Calculated properties

CHC(CH)O/Ru(10-15); r2SCAN+rVV10//rev-vdW-DF2 (remark: the same calculation in rev-vdW-DF2 missed its lab check); E_form (ref. CH4(g), H2O(g), H2(g)): 2.97 eV